First-principles data

We ran DFT (PBE) on NbZrC2 [No. 123] and found that its Debye temperature from elastic constants is 739.4 K.